First-principles data

| Compound | Space group | Case | Theory | Result |
|---|---|---|---|---|
| orthorhombic PdSe2 | - | - | r²SCAN+rVV10 | Se–Se nearest-neighbor distance 2.39 Å; shortest Pd–Se bond length 2.45 Å |
| RhAs3 | Im-3 | (211) surface, ending in half a plane of Rh over As | r²SCAN | average surface stress (fxx + fyy)/2 (positive in tension) 0.3 N/m |
| (211)-oriented tetragonal ordered Hf0.5Zr0.5O2 surface | I41md | outermost layer O, subsurface Hf, O, O and Zr | r²SCAN | average surface energy of the two slab faces 1.64 J m⁻²; average of the principal surface stresses (mean of both faces, tension positive) -0.4 N/m |
| (111)-oriented monoclinic CoO6SbSr2 surface | C2/m | outermost layer 2 O, subsurface O, from the bulk band edges | r²SCAN+U | ionization potential (IP) 6.53 eV |